Ag4Zn5, thin (100)-oriented layer, around 8 Å thick, {110} surface in the parent cubic setting, substitutional Au on the outermost Ag sites; GGA-PBEsol; mean nearest-neighbour (NN) spacing: 2.638 angstrom; thickness excluding van der Waals radii: 6.622 angstrom; substituent–host nearest-neighbor distance in the film: 2.716 angstrom
Y5PtZn4 (space group P4/mmm); LDA; density of states within about 0.2 eV of the Fermi energy: 0.878 states/eV per atom
Cs2KCrBr6 (space group Fm-3m), (1 1 0) face, t_film = 7.9 Å; r²SCAN; net spin moment: 0.30 μB per atom
full-Heusler MnCo2Al, Zr-on-Co substitution, 1 out of 16; r²SCAN (remark: doubtful: two programs disagree under PBEsol); substitution energy: 1.71 eV
TaMoFe4 (space group P-3m1), (10-10) face, t_film = 12.1 Å; r²SCAN (remark: doubtful); calculated band gap: 0.00 eV
Li2ThTl2S4 (space group C2/m), Sb-on-S substitution (next to 1 Li), 1 out of 16; GGA-PBEsol; substitution energy: 3.08 eV
SrAgIn2 (space group Cmcm), neutral In on the Ag site, supercell size: 32 atoms; HSE03; density of states within about 0.4 eV of the Fermi energy: 0.327 states/eV per atom
rocksalt lead selenide, vanadium-on-Pb substitution, 1 out of 16; PBEsol+DMFT; largest local d moment surviving at long times in the paramagnet: 3.083 Bohr magnetons; instantaneous d-shell moment (maximum over sites): 3.194 Bohr magnetons
Fe13Ge3 (space group Pm-3m), W-on-Fe substitution (site 2 of 4), 1 out of 26; BEEF-vdW (remark: doubtful: it includes the strain energy of another functional's geometry); substitution energy: 0.25 eV
L10 manganese aluminum, Ge-on-Al substitution, 1 out of 16; r²SCAN (remark: doubtful: the k-mesh, or the interpolation on it, may be too coarse); ΔV/V (per-atom volumes): 0.973 %
OsRuP4 (space group P2/m); HLE17; directionally averaged hole effective mass (harmonic mean): 0.329 mₑ
Cd4HgO5 (space group I4/m); PBEsol+D3(BJ); density of states within about 0.2 eV of the Fermi energy: 0.179 states/eV per atom
LaYRu2Zn (space group Imm2); GGA-PBEsol; density of states within about 0.4 eV of the Fermi energy: 0.795 states/eV per atom
MnRh3Pt (space group P21/m); GGA-PBEsol (remark: not the ground state); lowest zone-center optical phonon frequency (negative if imaginary): 116.9 cm⁻¹
Zr2Ir2GaAl (space group Amm2); r²SCAN; length of lattice vector a: 6.142 angstrom; lattice parameter b: 4.391 angstrom; lattice constant c: 7.588 angstrom; D_calc: 10.77 g/cm^3; mean nearest-neighbour (NN) spacing: 2.671 angstrom; average distance from Ir to its 11 nearest neighbors: 2.864 angstrom
SnGeTe3 (space group P-31m); r²SCAN (remark: doubtful: it includes the strain energy of another functional's geometry); ΔEf: -0.16 eV/atom
Sr2ZnGeN (space group P21/m); r²SCAN; density of states within about 0.2 eV of the Fermi energy: 0.521 states/eV per atom
Cu6Zn6In (space group C2/m), neutral Zn vacancy (site 3 of 3), supercell size: 26 atoms; MS-B86bl; density of states within about 0.4 eV of the Fermi energy: 0.269 states/eV per atom
HfS2Br2 (space group C2/m), nanosheet, 1-layer-thick film; LDA; electron affinity χ: 4.59 eV
Ru7Co3 (space group P-6m2), Ga-on-Co substitution (site 2 of 2), 11.1% Ga-doped; r²SCAN; length of lattice vector a: 2.675 angstrom; lattice constant c: 20.85 angstrom; mean dopant-site bond length (CN = 12): 2.655 angstrom; ΔV/V (per-atom volumes): 0.868 %
BaOsF6 (space group R-3m), Ca-on-Ba substitution, 1 out of 4; HSE06 (remark: doubtful); calculated widest gap in the density of states around EF: 2.160 eV
InGa7AsP7 (space group Pm), far configuration; MS-B86bl (remark: doubtful: it includes the strain energy of another functional's geometry); energy change ΔE on forming the pair from isolated defects: 0.085 eV
Ag15In4Sb (space group P4/mmm), neutral Ag vacancy (site 4 of 6), 40-atom host supercell, chemical potentials taken from the elemental phases; PET-OMat-S (machine-learned potential); ΔEf: 0.47 eV
ScHfIr2 (space group Immm); SG4; density of states within about 0.4 eV of the Fermi energy: 0.525 states/eV per atom